Simulation summary

HSE06, of the electrons alone, at long wavelengths run on NaLi₂BN₂ in I4/mmm, no. 139 finished: n_max − n_min = 0.232, index of refraction = 1.787